With PBEsol, we obtain for the (001) surface of WTa2Si6 [C222] (6.6 Å film) a WF of 4.07 eV.
With PBE, we obtain for the (100) surface of MnP-type nickel monosilicide (10.2 Å film) a WF of 4.76 eV. In experiments on NiSi (Pnma), the work function is 4.7 eV.
With PW91, we obtain for the (001) surface of cobalt metal (Co) [Fm-3m] (8.8 Å film) a WF of 4.66 eV. As measured, Co (fcc, Fm-3m) has a work function of 5 eV.
Calculations on the (100) surface of MgPb [Pmma] (16.0 Å film) with LDA yield a WF of 3.70 eV.
With vdW-DF-C09, we obtain for the (100) surface of Pd2Pt3 [C2/m] (8.0 Å film) a WF of 5.34 eV.
Calculations on the (11-20) surface of TaSiC2 [P6_3mc] (8.0 Å film) with PBE yield a WF of 3.66 eV.
With r2SCAN, we obtain for the (100) surface of Ir2MoZrSi2 [Pmn2_1] (5.7 Å film) a WF of 4.53 eV.
With PBEsol, we obtain for the (010) surface of orthorhombic indium(II) sulfide [Pnnm] (21.4 Å film) a WF of 4.37 eV.
With LDA, we obtain for the (110) surface of AgPb [Pm-3m] (15.5 Å film) a WF of 4.30 eV.
With PBE, we obtain for the (010) surface of AuPd2Mn3 [Cmmm] (12.0 Å film) a WF of 4.08 eV.
With PBE, we obtain for the (11-20) surface of CuLaGe [P6_3/mmc] (6.4 Å film) a WF of 3.25 eV.
With AM05, we obtain for the (110) surface of IrRhZnGe [F-43m] (8.6 Å film) a WF of 4.95 eV.
With PBEsol, we obtain for the (110) surface of CuRuWTi [P4mm] (4.4 Å film) a WF of 4.16 eV.
Calculations on the (11-20) surface of ZrTiN2 [P-6m2] (9.1 Å film) with LDA yield a WF of 3.80 eV.
With LDA, we obtain for a sheet of ZrSnS4 [C2/m] (2 layers) (remark: doubtful) a WF of 6.59 eV.
Calculations on the (110) surface of tetragonal WSi2 [I4/mmm] (11.3 Å film) with PBE yield a WF of 4.29 eV. When WSi2 (I4/mmm) is measured, the work function is 4.7 eV (300 K).
With revPBE, we obtain for a (001)-oriented film of Au2Pd (about 12 Å thick) a WF of 4.98 eV.
Calculations on the (110) surface of titanium monosilicide (TiSi) [Fm-3m] (5.3 Å film) with PBEsol yield a WF of 4.48 eV.
With PBE, we obtain for the (110) surface of lithium cobalt dioxide (LiCoO2) [P4/mmm] (8.3 Å film) a WF of 4.66 eV. As measured, LiCoO2 (R-3m) has a work function of 4.36 eV (p-type).
With PBE, we obtain for the (10-10) surface of L1₁-ordered CuPt (3.9 Å film) a WF of 5.27 eV.
With PBEsol, we obtain for the (010) surface of Al4NbTi [Amm2] (3.9 Å film) a WF of 4.18 eV.
Calculations on the (11-20) surface of WSiC2 [R3m] (9.3 Å film) with PBE yield a WF of 4.61 eV.
With r2SCAN, we obtain for the (100) surface of Ga4Na [I4/mmm] (8.4 Å film) a WF of 3.93 eV.
Calculations on the (010) surface of WHfO4 [Cmmm] (10.4 Å film) with r2SCAN yield a WF of 3.28 eV.
With WC, we obtain for the (010) surface of beta-zirconium monosilicide (5.0 Å film) a WF of 3.30 eV.
With PBE+rVV10L, we obtain for a (10-11)-oriented film of indium metal (In) (about 12 Å thick, with Sb for the outermost In) a WF of 4.58 eV.
Calculations on a freestanding sheet of TiSTe [P3m1] (3 layers) with rVV10 (remark: doubtful) yield a WF of 5.21 eV.
Calculations on the (110) surface of Ti2HfN2O [I4mm] (8.6 Å film) with revPBE yield a WF of 1.83 eV.
With PBEsol, we obtain for the (100) surface of PdRuGe2 [P2_1] (9.7 Å film) a WF of 4.49 eV.
Calculations on the (100) surface of titanium(II) selenide (TiSe) [Pnma] (12.8 Å film) with PBEsol yield a WF of 4.76 eV.
With SCAN, we obtain for the (001) surface of ReSTe [F-43m] (15.3 Å film) a WF of 4.80 eV.
Calculations on the (11-20) surface of Sn2PdAu [P-3m1] (6.3 Å film) with LDA yield a WF of 4.49 eV.